Simulation summary

## Hg2 Se7 Zn5 [Imm2], Sb-for-Hg substitution, site fraction 1/4
PBEsol results
substitution energy: 1.7 eV

## Cu3 Sn4 Sr2 Zn1 [C222], In-for-Sn substitution (site 1 of 3), site fraction 1/12
r²SCAN+SOC results
remark: doubtful: it includes the strain energy of another functional's geometry
substitution energy: 0.0 eV

## Cu2 Pt3 [P-3m1]
r2SCAN results
energy of formation: -0.1 eV per atom

## HfZrPtSe6 [Cm]
rVV10 results
computed widest gap near the Fermi level: 0.591 eV
computed gap between filled and empty levels: 0.591 eV

## cobalt (Co) [P6/mmm], (0001)-oriented surface, thickness t = 3.2 Å
LDA results
work function: 4.5 eV
observed: Co (P63/mmc): work function 5.2 eV (single crystal, (0001) face, angle-resolved photoemission)

## As3 Ga8 P2 Sb3 [P3m1], neutral Ga vacancy (site 7 of 8), 48-atom cell, μ_i = μ_i(pure element)
LDA results
remark: doubtful: it includes the strain energy of another functional's geometry
defect formation energy: 3.7 eV

## Ca2 P1 Pt1, (010) slab, ≈9-Å-thick layer with the outermost Ca substituted by Sr, indices in the ordered crystal's lattice basis
HSE06 results
computed band gap: 0.0 eV

## HgSbTeI [Cm], (010) surface, 10.6 Å film
PBEsol results
computed band gap: 0.6 eV

## Pb8Se3Te4S [Pm]
r2SCAN results
density: 7.860 g/cm³
mean distance to the nearest neighbour: 3.027 Å
lattice constant a: 8.938 Å
lattice constant b: 6.372 Å
lattice constant c: 10.07 Å
β of the conventional cell: 116.2 °

## Al2 Ca1 Mg2 Tl4 [C2/m]
MACE-MPA-0 (machine-learned potential) results
energy of formation: 0.0 eV per atom

## copper sulfate (CuSO4) [P-42c], Cl-for-O substitution, site fraction 1/16
mBEEF results
remark: doubtful: it includes the strain energy of another functional's geometry
substitution energy: 1.3 eV

## Co8 In1 [I4/mmm], (001)-oriented surface, thickness t = 5.3 Å
PBEsol results
work function: 4.6 eV

## Mg1 Ni1 P1 [P4/nmm]
MACE-MPA-0 (machine-learned potential) results
energy of formation: -0.6 eV per atom

## Cu3Au-type PdCu3, Sc-for-Pd substitution, site fraction 1/8
r2SCAN results
substitution energy: 0.0 eV

## Au1 La1 Sn1 [F-43m], (110)-oriented surface, thickness t = 9.7 Å
PET-MAD-S 1.6 (machine-learned potential) results
surface energy: 1.0 J/m²

## Rh12 Sc1 Zr3 [P4/mmm], W-for-Zr substitution (site 2 of 2), site fraction 1/6
GAM results
density of states within about 0.4 eV of the Fermi level: 0.932 states/eV per atom

## Cu1 Ir1 Ni1 S4 [Imma], neutral Cu vacancy, 28 atoms per supercell
PBEsol+DMFT results
largest lasting moment of a d shell in the paramagnet: 0.106 μB
largest instantaneous moment of a d shell: 1.117 μB

## Au3 Pt1 [P4/mmm], (110)-oriented surface, thickness t = 8.1 Å
r2SCAN results
work function: 5.3 eV

## Co3NiCu2 [P-6m2], (11-20) surface, 4.9 Å film
PBEsol results
surface energy: 2.6 J/m²

## Bi1 Ga2 Sn2 [I4/mmm]
LDA results
density of states within about 0.2 eV of the Fermi level: 0.583 states/eV per atom

## Sc2SbBi [P63/mmc], Y substituting for Sc, 1 in 16
r2SCAN results
substitution energy: -0.3 eV

## As1 Cd1 Cs1, (100) slab, ≈9-Å-thick layer with the outermost As substituted by P, indices in the ordered crystal's lattice basis
HISS results
electron affinity: 1.9 eV

## Al4 Pd3 Pt1 Sr2 [P-4m2]
PBEsol results
volume: 20 Å³ per atom

## lead chloride (PbCl2), (001) slab, around 9 Å in thickness
PBEsol results
ionization potential: 6.7 eV